Calculated properties

We ran DD-PBE0 on HSE06 geometries on Y on Al's site next to a vacancy of N in wurtzite AlN (space group P63mc) (charge -2, spin 1/2, about Cs symmetry, nucleus: N with 4 Al at 1.88 to 1.90 Å, 6.43 Å from the atom with the most spin, mean of 2 alike) and found that its isotropic hyperfine parameter A_iso of ¹⁴N is 1.88 MHz, its ¹⁴N anisotropic hyperfine constant b (A∥ = a + 2b) is 0.17 MHz, its ¹⁴N NQCC is -0.14 MHz and its Voronoi spin population of the atom is 0.004 electrons.

When WCl5/α-cristobalite SiO2(101) with 4.9 F nm⁻² (associative (non-dissociative) adsorption at 0.61 nm⁻²) is calculated with r2SCAN+rVV10, the E_def,surf is 0.04 eV, the distortion energy of the adsorbate, E_dist,ads is 0.21 eV, the adsorbate-surface interaction energy relative to the deformed fragments is -0.75 eV, the E_ads,nl (nonlocal dispersion part of the adsorption energy) is -0.38 eV, the adsorption-induced change in zero-point energy is 0.02 eV and the maximum adsorbate vibrational wavenumber (harmonic approximation) is 422 1/cm.